Calculated properties

stannite InMn$_{2}$CuSe$_{4}$, under biaxial strain of -1.5% in the (001) plane / PBEsol / calculated E$_{g}$ (direct) 0.877 eV
Ga$_{2}$IClBr$_{4}$ (space group P1) / r2SCANh+SOC / calculated E$_{g}$ (direct) 3.002 eV
AlNbO4 (space group F-43m), on the lattice of GaNbO4 / DSH / calculated E$_{g}$ (direct) 9.345 eV
TaCu$_{3}$S$_{3}$Te (space group R3m) / DD-RSH-CAM / calculated E$_{g}$ (direct) 3.601 eV
AlGa$_{2}$InSb$_{2}$As$_{2}$ (space group Cm) / PBE0+SOC / calculated E$_{g}$ (direct) 1.329 eV
MgBaK2P2 (space group P-4m2, #115) / HSEsol / calculated E$_{g}$ (direct) 1.387 eV
CrMgO$_{4}$ (space group Cmcm) / sX-LDA / calculated E$_{g}$ (direct) 3.737 eV
cubic perovskite SrSiO$_{3}$ / DD-r2SCANH / calculated E$_{g}$ (direct) 7.072 eV
GaLiGe (space group F$\bar{4}$3m) / HSE06 / calculated E$_{g}$ (direct) 0.702 eV
InGaSSe (space group P3m1), +1.5% biaxial strain in the (0001) plane, other dimensions held / rev-vdW-DF2 / calculated E$_{g}$ (direct) 0.392 eV
BiIn$_{2}$AgI$_{6}$ (space group R3) / TPSS / calculated E$_{g}$ (direct) 1.588 eV
SnAlSbTe$_{4}$ (space group R3m), lattice parameters set to ScSnSbTe$_{4}$ values / HSE06 / calculated E$_{g}$ (direct) 0.698 eV